[PBEsol] (001)-oriented ZrGe2 surface (Cmcm, orthorhombic), 5.7 Å thin film (remark: doubtful): D(E) averaged from about 0.2 eV below to about 0.2 eV above E_F = 0.519 states/eV per atom
[LDA] (010)-oriented Ni2GeSi surface (Pmc21, orthorhombic), 16.8 Å thin film: D(E) averaged from about 0.2 eV below to about 0.2 eV above E_F = 0.412 states/eV per atom
[WC] (0001)-oriented ilmenite-type CoTiO3 surface, 4.6 Å thin film: D(E) averaged from about 0.2 eV below to about 0.2 eV above E_F = 0.394 states/eV per atom, spin polarization ratio near the Fermi energy = -100 %, largest atomic spin magnetic moment = 2.362 Bohr magnetons
[PBEsol] (010)-oriented HfTiSi2 surface (Pmc21, orthorhombic), 15.3 Å thin film: D(E) averaged from about 0.2 eV below to about 0.2 eV above E_F = 0.610 states/eV per atom
[PBE] AlCu (P4/mmm), (110) surface, 7.9 Å film: D(E) averaged from about 0.2 eV below to about 0.2 eV above E_F = 0.332 states/eV per atom
[PBEsol] (0001)-oriented Li5In4 surface (P-3m1, trigonal), 8.8 Å thin film: D(E) averaged from about 0.2 eV below to about 0.2 eV above E_F = 0.277 states/eV per atom
[AM05] (100)-oriented NbMo surface (Cmmm, orthorhombic), 9.6 Å thin film: D(E) averaged from about 0.2 eV below to about 0.2 eV above E_F = 1.244 states/eV per atom
[r2SCAN] (11-20)-oriented WSiC2 surface (P63mc, hexagonal), 7.8 Å thin film: D(E) averaged from about 0.2 eV below to about 0.2 eV above E_F = 0.257 states/eV per atom
[PBE] TiGeSi, thin (010)-oriented layer, ~9 Å thick, indexed on the ordered crystal's axes, outermost Ge replaced by C: D(E) averaged from about 0.2 eV below to about 0.2 eV above E_F = 0.529 states/eV per atom
[LDA] (001)-oriented α-WSi2 surface, 15.6 Å thin film: D(E) averaged from about 0.2 eV below to about 0.2 eV above E_F = 0.366 states/eV per atom
[LDA] (110)-oriented Heusler Ni2MnSn surface, 8.4 Å thin film: D(E) averaged from about 0.2 eV below to about 0.2 eV above E_F = 0.659 states/eV per atom, spin polarization ratio near the Fermi energy = -31.96 %, largest atomic spin magnetic moment = 3.645 Bohr magnetons
[PBE] Co, thin (110)-oriented layer, approximately 9 Å thick, with Ir on the outermost Co sites: D(E) averaged from about 0.2 eV below to about 0.2 eV above E_F = 1.330 states/eV per atom, spin polarization ratio near the Fermi energy = -33.97 %, largest atomic spin magnetic moment = 1.736 Bohr magnetons
[PBE] (111)-oriented L12 TaCo3 surface, 6.3 Å thin film: D(E) averaged from about 0.2 eV below to about 0.2 eV above E_F = 1.795 states/eV per atom
[PBEsol] (11-20)-oriented PdGa2Al2Ge surface (R3m, rhombohedral), 8.6 Å thin film: D(E) averaged from about 0.2 eV below to about 0.2 eV above E_F = 0.336 states/eV per atom
[PBEsol] Ni2In3 (P-3m1), (0001) surface, 5.3 Å film: D(E) averaged from about 0.2 eV below to about 0.2 eV above E_F = 0.624 states/eV per atom
[PBEsol] (110)-oriented VFe2Co surface (P4/mmm, tetragonal), 4.0 Å thin film (remark: doubtful): D(E) averaged from about 0.2 eV below to about 0.2 eV above E_F = 1.016 states/eV per atom, spin polarization ratio near the Fermi energy = -40.46 %, largest atomic spin magnetic moment = 2.107 Bohr magnetons